Calculated properties

Calculations on P at the Σ3 (111)[1-10] STGB in bcc Mo (solute coverage 1.45 atoms/nm²) with RPBE (remark: the same calculation in r2SCAN missed its lab check) yield a min. E_seg, E(most stable segregation site) − E(most stable site in bulk Mo) of -1.64 eV.